{"formula": "Cs2Ni2W3O12", "sg": "P213", "case": "temperature: 200", "xc": "r²SCAN+U", "remark": "without scattering by spins", "phonon thermal conductivity κph in the direction where it is highest, from the Boltzmann equation with r2SCAN+U at 200 K [W/(m·K)]": 0.88, "orientation-averaged κph at 200 K with all elements monoisotopic (Boltzmann transport, r2SCAN with a Hubbard U correction) [W/(m·K)]": 0.88, "κL along a at 200 K (BTE, r2SCAN+U) [W/(m·K)]": 0.88, "lattice thermal conductivity along the b axis at 200 K (BTE, r2SCAN+U) [W/(m·K)]": 0.88, "r²SCAN+U Boltzmann transport lattice thermal conductivity κ_lat along [001] at 200 K [W/(m·K)]": 0.88}